Formula; Symmetry; System; Method; Result
AlAs; F-43m; primary knock-on arsenic atom, one 46.9 eV recoil event along [-0.08 -1 -0.75] in a 144-atom cell at 0 K, 4-fold coordinated by Al, launched 33° from the vector to a bonded neighbour, initial line of flight passing 0.6 Å from the As atom 4.0 Å ahead; r2SCAN molecular dynamics; "E_pot(t = 60.4 fs) − E_pot(perfect crystal) 21.02 eV; E_pot(t = 88.87 fs) − E_pot(perfect crystal) 27.81 eV; E_pot(t = 134.5 fs) − E_pot(perfect crystal) 33.12 eV; E_pot(t = 202.69 fs) − E_pot(perfect crystal) 33.35 eV; E_pot(t = 299.7 fs) − E_pot(perfect crystal) 30.27 eV; E_pot(t = 451.07 fs) − E_pot(perfect crystal) 27.63 eV"
AlSb; F-43m; recoiling Sb atom, bonded to 4 Al, 144-atom cell at 0 K, kicked about 3° off [111], 68° from pointing at a bonded neighbour, on a line that passes 2.3 Å from the Al atom 4.6 Å ahead, one trajectory after a recoil of 13.1 eV; r2SCAN molecular dynamics; E_pot(t = 863.64 fs) − E_pot(perfect crystal) 9.16 eV